DFT results

[DFT-r2SCAN] rhombohedral K4MgBi2 (R-3m), temperature: 300: maximum directional lattice thermal conductivity at 300 K from the Boltzmann transport equation with r2SCAN = 0.86 W/m·K, κL (avg., isotopically pure, 300 K, r2SCAN-BTE) = 0.82 W/m·K, 4-phonon to total scattering rate ratio for heat-carrying modes (phonon BTE, r2SCAN, 300 K) = 11.9 %, r2SCAN BTE mean free path Λ50 at 50% thermal conductivity accumulation at 300 K = 22.9 nm, lattice thermal conductivity κa at 300 K from r2SCAN BTE calculations = 0.86 W/m·K, κ_lat,b (300 K, BTE, r2SCAN) = 0.86 W/m·K
[DFT-HSE06] monoclinic Rb6PdGe4Cl24 (C2/m): calculated minimum direct band gap = 2.98 eV, calculated electronic band gap Eg with SOC included = 2.84 eV